Computed values

non-crystalline HfO2 with 6.7 surface OH groups per square nanometer, reaction O-H* + TiCl4 → O-TiCl3* + HCl, 1.19 nm² cell; r2SCAN+rVV10 (remark: one patch of a glass that a learned potential made); Bader charge of the reacting O atom at the transition state: -1.20 e; Bader charge of the reacting H atom at the transition state: 0.55 e; Bader charge of the reacting Ti atom at the transition state: 2.20 e; Bader charge of the reacting Cl atom at the transition state: -0.67 e
*N2H4 → *NH2NH + *H over Ru(10-11); optB88-vdW//rev-vdW-DF2 (remark: the same calculation in rev-vdW-DF2 missed its lab check); activation energy (Ea) relative to the adsorbed reactant state: 0.78 eV; energy of the activated complex relative to the reactant in the gas phase: -1.01 eV
pristine W(110), reaction [C2H3O2]* + MoCp2H2 → H* + [C2H3O2]MoH(C5H5)2* (MoCp2H2 = bis(cyclopentadienyl)dihydridomolybdenum) at a full inhibitor layer of acetic acid (bound by AcOH → C2H3O2* + ½ H2; 7.4 per nm²), less one molecule per cell,, 1.48 nm² cell, gas at 10 Pa; transition-state theory on optB88-vdW//r2SCAN+rVV10 (remark: not checked against measurements; from a constrained structure, not a true saddle; the final products' energy is unknown; with estimated vibrations); log10 of the net rate per site in s⁻¹ at 150 °C, ignoring competing reactions: -84.3; log10 of the net rate per site in s⁻¹ at 250 °C, ignoring competing reactions: -68.3; log10 of the net rate per site in s⁻¹ at 350 °C, ignoring competing reactions: -57.5
bare AlN(10-10), band of the antisymmetric C-H stretch of CH3 bonded to Si (the higher in wavenumber of 2 such; 2 modes per cell) at the reacting site after the step SiMe3(NMe2) → SiMe3* + NMe2*, 0.9 nm² cell; r2SCAN+rVV10 (remark: the product may have lower forms); harmonic wavenumber of the lowest mode in the band: 3135 cm-1; position of the band's highest-lying mode in the harmonic approximation: 3154 cm-1
clean TiN (100) facet, reaction MoF6 → MoF5* + F* at a full inhibitor layer of acetylacetone (enol) (bound by Hacac → C5H7O2* + ½ H2; 3.4 per nm²), less one molecule per cell,, 1.78 nm² cell; optB88-vdW//r2SCAN+rVV10 (remark: not checked against measurements; other bonds change too); reaction energy from the separated reactants to the adsorbed products: -3.94 eV
A-lanthanum(III) oxide, Ag hopping between interstitial positions, path: the lowest for long-range travel within one plane, charge +1; HSE06 (remark: not checked against measurements); lowest principal component of the activation elastic dipole tensor, transition state minus the orientation average of the ground state (positive if the crystal expands): 4.4 eV; intermediate principal value of the saddle-point elastic dipole tensor relative to the orientation-averaged ground state (positive = expansive): 4.5 eV; max. principal value of the migration dipole tensor, transition state minus orientational average of the ground state (> 0 for expansion): 18.8 eV
a-Si3N4 with 4.3 NH2/nm² and 4.3 NH/nm², tricarbonyl(trimethylenemethane)ruthenium adsorbed on a full inhibitor layer of pivalic acid (bound by tBuCOOH + NH2* → C5H9O2* + NH3; 3.4 per nm²), less one molecule per cell,, 1.16 nm² cell, gas at 10 Pa; transition-state theory on r2SCAN+rVV10 (remark: not checked against measurements; one patch of a glass that a learned potential made; the slab has a lower form; with estimated vibrations); log10 of the equilibrium site occupancy (fraction of sites) by the intact molecule at 250 °C, neglecting reactions: -7.5
aqueous conversion of [RuO(HO2)(O2)(OH)(H2O)] (trigonal bipyramidal, triplet, ligand bound by 2 O, protonated at O) to [RuO(O2)2(H2O)3] (octahedral, triplet, ligand bound by 2 O), balanced by liquid water; ligand, in any protonation state: peroxide; r2SCAN-D4/SMD//B3LYP-D4 with no outer waters (remark: not checked against measurements; a ligand is largely a radical, so the oxidation state is only formal); standard Gibbs free energy change at 25 °C: 71.7 kJ mol⁻¹
amorphous InGaZnO4 of low density (5.53 g/cm³), H atom (neighbours Zn at 1.63 Å (which has 3 O), In at 1.89 Å (4 O); nearest O at 2.73 and 2.77 Å) at an O vacancy holding two H (charge 0; as two H on metals; the missing O was bonded to 1 In, 1 Ga and 1 Zn; nearest metals Zn at 2.6 Å, In at 2.6 Å, Ga at 2.7 Å, Zn at 2.9 Å and Zn at 3.2 Å); r2SCAN (remark: such values missed their lab check, which had only other elements; a learned potential made the glass); ²H quadrupole coupling constant C_Q: 0.082 MHz; asymmetry parameter of the nuclear quadrupole interaction: 0.12
gaseous Ta(NEt2)3, name: tris(diethylamido)tantalum; ωB97M-V//ωB97X-D3(BJ); cation relaxation energy (E_relaxed − E_neutral geometry): -0.27 eV
tetragonal niobium arsenide (I41md, tetragonal), free-standing 1.18 nm thick (001) film, 8 atomic layers, unlike faces with the top one Nb-terminated, with 8.3 N atoms/nm² adsorbed in an ordered layer on the top face, 300 K, current along the less conductive in-plane <100> axis, by projection on atomic spheres; r2SCAN; fraction of the ballistic conductance carried by the adsorbed N atoms: 8.5 %; layer-resolved ballistic conductance fraction (layer 1 from the top, Nb plane): 14.9 %; layer-resolved ballistic conductance fraction (layer 2 from the top, As plane): 6.6 %; layer-resolved ballistic conductance fraction (layer 3 from the top, Nb plane): 21.7 %; layer-resolved ballistic conductance fraction (layer 4 from the top, As plane): 2.9 %; layer-resolved ballistic conductance fraction (layer 5 from the top, Nb plane): 16.4 %
near-interface Si dangling bond with three Si back-bonds at SiO2/Si(001) in model 3, 0.9 Å into the Si from interface 2, Fermi level at the VBM of Si, against H2 molecules; HSE06 (remark: one site in one model; not checked against measurements); E_f from the H-passivated site, q = +1: 1.22 eV; E_f from the H-passivated site, q = 0: 1.10 eV; E_f from the H-passivated site, q = -1: 2.04 eV
gas-phase reaction SiMe3(OEt) + H2O → SiMe3(OH) + EtOH; transition-state theory on ωB97M(2)//PBE0-D3(BJ) (remark: not checked against measurements; the barrier from the reactants' complex may be much higher); base-10 logarithm of the per-molecule reaction rate in s⁻¹ at 200 °C and p(co-reactant) = 100 Pa: -12.2; base-10 logarithm of the per-molecule reaction rate in s⁻¹ at 300 °C and p(co-reactant) = 100 Pa: -9.8; base-10 logarithm of the per-molecule reaction rate in s⁻¹ at 400 °C and p(co-reactant) = 100 Pa: -8.0
gas-phase reaction AlMe2(OiPr) + NH3 → AlMe(NH2)(OiPr) + CH4; ωB97M(2)//PBE0-D3(BJ) (remark: not checked against measurements); reaction enthalpy at 298 K: -92.7 kJ mol⁻¹
α-cristobalite SiO2(101) with 4.9 single silanols per nm², C atom (in C5MoO5; bonded to O and Mo; C-O 1.15 Å, C-Mo 1.96 Å) of the adsorbed product of the step Mo(CO)6 → Mo(CO)5* + CO, coverage 0.61 per nm²; HSE06 ΔSCF on r2SCAN+rVV10 geometries (remark: not checked against measurements; the product may have lower forms); core-level C 1s binding-energy shift (relative to C bonded to O and Mo in gaseous hexacarbonylmolybdenum): -1.66 eV
amorphous In-Ga-Zn oxide (In:Ga:Zn = 2:1:2), defect-free; LAK ΔSCF on r2SCAN geometries (remark: such values missed their lab check; a learned potential made the glass); change in the mean binding-energy difference O 1s less In 3d (relative to crystalline In2O3, highest of 4 quenched samples): 0.13 eV; 1σ of Δ⟨EB(O 1s) − EB(In 3d)⟩ over 4 quenched samples: 0.06 eV; change in the mean binding-energy difference O 1s less Zn 2p (relative to crystalline ZnO, mean over 4 quenched samples): -0.42 eV; change in the mean binding-energy difference O 1s less Zn 2p (relative to crystalline ZnO, lowest of 4 quenched samples): -0.48 eV; change in the mean binding-energy difference O 1s less Zn 2p (relative to crystalline ZnO, highest of 4 quenched samples): -0.33 eV; 1σ of Δ⟨EB(O 1s) − EB(Zn 2p)⟩ over 4 quenched samples: 0.06 eV